First-principles data

SiMe3(NEt2) adsorbed on bare monoclinic WO3(001), intact molecule, surface coverage 0.92 nm^-2 | r2SCAN+rVV10 (remark: the gap nearly closes, so it's sensitive to the cell and method; at best metastable, as a reacted form is lower in r2SCAN+rVV10) | closest nonbonded contact between adsorbate H and surface W 2.74 Å | largest Si-N bond length change, adsorbed minus free molecule 0.026 Å | largest Si-C bond length change, adsorbed minus free molecule 0.013 Å
Ti₂AlC [P6₃/mmc], interstitial boron diffusion, at the highest saddle for diffusion within the (001) plane, B next to 3 Al and 2 Ti, host Al displaced off the lattice sites | r2SCAN | B Bader charge -2.12 e | B Bader volume 20.5 Å^3
amorphous In-Ga-Zn oxide (In:Ga:Zn = 5:1:6), 6 Ga atoms, defect-free, quenched sample 1 | r2SCAN with semicore states (remark: such values missed their lab check; a learned potential made the glass) | overall mean magnitude of the ⁷¹Ga NMR quadrupolar coupling C_Q 20.1 MHz | mean absolute value of C_Q (eQV_zz/h) for ⁷¹Ga in the 5 GaO4 units 19.3 MHz
amorphous InGaZnO_x (In/Ga/Zn molar ratio 3/1/2), Zn atom (neighbours O at 1.92, 1.93, 2.01 and 2.07 Å; nearest metal Ga at 3.07 Å; 2.28 Å from the defect) at interstitial H (charge +1; as a hydroxyl; nearest metals Zn at 2.3 Å, Ga at 2.4 Å, Zn at 2.7 Å, In at 2.8 Å and Ga at 2.9 Å) | HSE06 ΔSCF on r2SCAN geometries (remark: not checked against measurements; a learned potential made the glass; without the cell's charged background, about 0.2 eV higher per unit of positive charge) | Zn 2p core-level binding energy shift relative to the Zn average in the defect-free film 0.49 eV
aqueous [Mn(C6H4O2)(H2O)4], octahedral, sextet, ligand bound by 2 phenolic O; ligand, in any protonation state: catecholate | B3LYP-D4/C-PCM with no outer waters | d(O–H) of the most positively charged hydrogen 0.970 Å | zero-point energy 473.1 kJ mol⁻¹ | coordination number of Mn 6
3C-SiC (space group F-43m) doped with 3.0×10²¹ cm⁻³ Ga occupying 6.25% of the C sites, periodic neutral impurities, r2SCAN lattice of the undoped host, spin-orbit coupling neglected | HSE06 on r2SCAN geometries (remark: not checked against measurements; its carriers are neither clearly free nor bound; the valence band edge is ill-defined) | theoretical mean energy of the Ga p level in the gap (above the valence band edge) 1.01 eV | theoretical bottom of the Ga p level in the gap (above the valence band edge) 0.97 eV | theoretical top of the Ga p level in the gap (above the valence band edge) 1.07 eV | fractional occupation of the Ga p impurity level within the gap 100 % | share on Ga of the Ga p level in the gap 31 %
wurtzite CdSe [P63mc], W on Cd's site, with the pure elements as reservoirs | r2SCAN+rVV10 with HSE06 band edges (remark: not checked against measurements) | formation energy with the Fermi level at midgap 3.02 eV | most stable charge state with the Fermi level at midgap 2 e
reaction Rh(cod)(Cp)* → Rh(Cp)* + cod* on Rh(111) precovered with 5.1 O per nm², 1.57 nm² cell, cod: 1,5-cyclooctadiene | harmonic transition-state theory on r2SCAN+rVV10//rev-vdW-DF2 (remark: the same calculation in rev-vdW-DF2 missed its lab check on clean surfaces' barriers; any barrier to entering the layer is left out; DFT didn't follow the whole path; the slab's lower magnetic state isn't used; may be too fast, as any rise to the separated fragments isn't counted) | log10 of the reactive sticking probability at 300 °C, assuming no blocking by the layer -4.3
TiAl₃ [I4/mmm], germanium diffusing by the vacancy mechanism, on the Al sublattice, in a pair with one Al vacancy | optB86b-vdW on r2SCAN geometries (remark: the same calculation in r2SCAN missed its lab check; an upper bound) | activation energy for diffusion with a frozen-in vacancy concentration 0.73 eV
α-quartz SiO₂, (Oᵢ–P_Si) defect complex, charge 0, spin 1/2, about C2 symmetry, nucleus: P with 5 O at 1.57 to 1.65 Å, part of the defect, 1.57 Å from the atom with the most spin | HSE06 | Voronoi atomic spin population ρ -0.023 electrons | spin-up minus spin-down s occupation in the atom's PAW sphere -0.006 electrons | p contribution to the site's PAW-sphere spin magnetisation -0.015 electrons | integrated d spin density inside the atomic PAW sphere -0.010 electrons
amorphous InGaZnO_x (In/Ga/Zn molar ratio 2/2/1), O atom (bonded to 2 In and 1 Ga; to 2 In, 1 Ga and 1 Zn without the defect; 3.74 Å from the defect) at interstitial H (charge +1; as a hydroxyl; nearest metals Ga at 2.3 Å, Ga at 2.4 Å, Ga at 2.6 Å, Zn at 2.7 Å and In at 2.7 Å) | HSE06 on r2SCAN geometries (remark: such values missed their lab check; a learned potential made the glass; the sign means little, as η is near 1) | C_Q(¹⁷O) -4.54 MHz
In-doped wurtzite AlN with In on 33.3% of cation sites, (0001) film, εxx = εyy = -1%, single SQS cell (Al₃₂In₁₆N₄₈) | LDA (remark: not checked against measurements) | unit-cell parameter a 3.187 Å | c-axis lattice parameter 5.229 Å
reaction AlH(iPr-amd)* → Al(iPr-amd)* + H* on Al/Co-terminated CoAl(110), iPr-amd: N,N'-diisopropylacetamidinate | rev-vdW-DF2 (remark: the program warned about an electronic state) | transition-state Al–H bond length for the bond being broken 2.39 Å | rigid-slab imaginary frequency at the first-order saddle point, given as a positive number 427 1/cm | total net Bader charge of the adsorbed species in the TS geometry 0.67 e | zero-point energy contribution to the forward activation barrier -0.05 eV
the gas-phase reaction ZnH(nPr) → ZnH2 + propene | CCSD(T)//PBE0-D3(BJ) (remark: not checked against measurements) | single-step barrier height in enthalpy at 298 K 173.3 kJ mol⁻¹
dimerized Si(100)-(2×1) with one terminal Si-H bond per dimer atom, etch step (*Si)2(*SiH)SnF + HF(g) + H2O(g) → (*Si)2SnF2 + *SiH2 + H2O(g) (HF breaking the Sn-Si dimer bond, with H2O as the proton's relay; Sn in place of the reacting Si atom), 1.18 nm² supercell | transition-state theory on HSE06-D3(BJ)//r2SCAN+rVV10 (remark: r2SCAN+rVV10 missed its lab check on barriers) | log₁₀ of the surface reaction rate constant k (s⁻¹) from the adsorbed state at 25 °C -10.3 | log₁₀ of the surface reaction rate constant k (s⁻¹) from the adsorbed state at 250 °C -0.7 | log₁₀ of the surface reaction rate constant k (s⁻¹) from the adsorbed state at 600 °C 4.4
gas-phase reaction MoCl5 + HOSiH2OSiH2OH → Mo(OSiH2OSiH2OH)Cl4 + HCl, path: proton relay through the neighboring OH; second reactant: a molecular model of a pair of neighbouring silanols; surface modeled: silica | ωB97M-V//ωB97X-D3(BJ) (remark: not checked against measurements; the direct proton transfer may be lower) | ΔH‡(298 K) relative to separated reactants on the doublet surface -21.3 kJ mol⁻¹
elementary step NH₃(ads) + F(ads) → NH₂(ads) + HF(ads) on the Si-terminated (111) surface of CoSi₂ | harmonic transition-state theory on RPBE//rev-vdW-DF2 (remark: a lower minimum lies just before the saddle) | log10 of the forward rate coefficient in s⁻¹ per surface site at 200 °C, for unit coverages of the reactants 0.8 | log10 of the forward rate coefficient in s⁻¹ per surface site at 300 °C, for unit coverages of the reactants 2.9 | log10 of the forward rate coefficient in s⁻¹ per surface site at 400 °C, for unit coverages of the reactants 4.4
free-standing (001) slab of monoclinic (P21/c) HfO₂ with 6 cation layers, H₂O coverage of 4 per 26 Å² on each side | HSE06 on r2SCAN+rVV10 geometries (remark: not checked against measurements; some molecules are loosely bound and turn easily; sensitive to the arrangement of H) | unsigned vacuum potential jump ΔV_vac between opposite faces 0.01 eV | IE shift vs. bare film (from bulk Ev, avg. of both faces) -1.03 eV
aqueous C6H6NO6³⁻, singlet; ligand, in any protonation state: nitrilotriacetate | ωB97M-V/SMD//B3LYP-D4 with 12 explicit outer waters | mean sum of IAO partial charges on the outer water molecules -0.97 e
acac-covered IrAl(110) with Al/Ir termination, 1.79 nm² cell, acac: acetylacetonate | rev-vdW-DF2 | work function at a coverage of 2.2 per nm² 4.15 eV | q_Bader per adsorbate (average, 2.2 nm⁻²) -1.63 e | work function at a coverage of 2.8 per nm² 3.79 eV | q_Bader per adsorbate (average, 2.8 nm⁻²) -1.50 e | work function at a coverage of 3.4 per nm² 2.69 eV | q_Bader per adsorbate (average, 3.4 nm⁻²) -1.02 e
pristine NiAl(110) surface, surface unit cell of 0.92 nm² | r2SCAN+rVV10 | work function Φ 4.87 eV
an O vacancy in amorphous Ga-Zn oxide (Ga:Zn = 1:5), mean over samples, Fermi level at the conduction band minimum, against ½O2 | DD-PBE0 (remark: a learned potential made the glass; not checked against measurements) | ΔEf of the most stable configuration among the sites, q = +2 3.79 eV | ΔEf of the most stable configuration among the sites, q = 0 2.78 eV
gaseous Ni(CO)3(NCMe)⁻, doublet, in loosely held pieces, anion of: (acetonitrile)tricarbonylnickel | ωB97X-D3(BJ) | zero-point energy correction 1.883 eV
amorphous Si₃N₄ film surface with NH₂ and NH site densities of 4.3 and 4.3 nm⁻², respectively, reaction NH2* + EtSH → SEt* + NH3 (EtSH = ethanethiol), in-plane cell area 1.16 nm², pressure of the gas 10 Pa | transition-state theory on rev-vdW-DF2//r2SCAN+rVV10 (remark: not checked against measurements; its edge-sharing tetrahedra may be unusually reactive; one patch of a glass that a learned potential made; the slab has a lower form) | Arrhenius activation energy for desorption of the gaseous product at 250 °C 0.38 eV | log10 of the desorption rate constant of the gaseous product in s⁻¹ at 250 °C 11.2
peracetic acid oxidation of the Ge–Ge bond of the Ge model cluster GeH(GeH₃)F–GeH₃ in water, 3 extra explicit H2O, [etchant] = 1 M, multistep oxidation pathway | r2SCAN-D4/SMD//B3LYP-D4 (remark: this method missed its lab check; in ωB97M-V/SMD it lies below a neighboring minimum, so is no barrier from that side) | ΔG_TS1 vs. isolated reactants (Ge–O bond making plus 2 H transfers, T = 25 °C) 45.8 kJ mol⁻¹
rhombohedral BaTiO3 [R3m], Cu on Ba's site | DD-RSH-CAM | Cu–O nearest-neighbour bond length for charge +1 1.86 Å | off-center distance of the Cu dopant, charge state +1 1.48 Å | Cu–O nearest-neighbour bond length for charge 0 1.96 Å | off-center distance of the Cu dopant, charge state 0 1.37 Å | Cu–O nearest-neighbour bond length for charge -1 2.18 Å | off-center distance of the Cu dopant, charge state -1 0.76 Å
one Sc atom on free-standing monolayer h-BN with a six-atom hole (one ring) whose 6 rim atoms each carry one H | r2SCAN+rVV10 (remark: this method missed its lab check) | Eb at the lowest-energy site, relative to the free atom (positive = bound) 0.82 eV | ETS (through-sheet penetration, free atom = 0) -0.26 eV | energy change on moving one Sc atom from the bulk to its most stable site 3.38 eV | formation energy of the pass-through transition state, referenced to bulk Sc 3.94 eV | most favorable site energy, adatom on the perfect sheet as reference -0.17 eV | transition-state energy of through-layer migration, adatom on the pristine layer as reference 0.39 eV
AlN, N vacancy, net charge +1 e | HSE06 (partly with r2SCAN force constants) + T-matrix (remark: not checked against measurements; the defect's scattering is probably a little low; a weak resonance can come from the cell's size; a lower structure may have been missed; this charge state may not be the stable one) | resonance frequency for phonon scattering 5.1 THz
In vacancy decorated with 2 H atoms near the amorphous Al₂O₃/amorphous In₃GaZn₂O₈ interface, at a depth of 2.3 Å in amorphous In₃GaZn₂O₈ from interface 1 | TASK (remark: one site in one model; a metastable level in HSE06; the glass itself may hold the carrier; the same calculation in HSE06 missed its lab check) | thermodynamic transition level ε(+1/0) relative to the valence band maximum of amorphous In₃GaZn₂O₈ 1.28 eV
H2S adsorbed on bare anatase TiO2(101), coverage 0.86 per nm², intact | r2SCAN+rVV10 (remark: not checked against measurements) | adsorption energy, defined as E(adsorbate/surface) − E(surface) − E(free adsorbate) -0.75 eV
hydroxylated rutile SnO2(110), with 4.7 terminal OH and 4.7 bridging OH per nm², after adsorbing 1.6 HCl per nm², surface unit cell of 1.29 nm² | r2SCAN+rVV10 (remark: sensitive to the slab's thickness) | mean Bader charge of added Cl bonded to 1 Sn -0.65 e | average Cl-Sn distance for added Cl with 1 bonded Sn neighbors 2.454 Å
Si0.5Ge0.5(100)-(2×1), with one H on each dimer atom, etch step H2O2(g) → H2O (near the surface, with no covalent bond to it) + O (on its neighbour Si and a further Si), with the surface's Si-Si parted (the first reaction of H2O2 near the Ge-Si back bond of (*Si)2(*SiH)GeH), at a site where one Si atom starts bonded to Si at 2.35, Ge at 2.38, Ge at 2.40, Ge at 2.41 Å, 1.22 nm² cell | r2SCAN+rVV10 (remark: one random arrangement of the alloy) | ZPE correction to the activation energy from the adsorbed state -0.06 eV | zero-point correction to the apparent activation barrier, measured from the separated reactants -0.03 eV | zero-point energy correction to the pre-reaction adsorption energy 0.03 eV | reaction ZPE change, ΔZPE_rxn (product minus separated reactants) 0.05 eV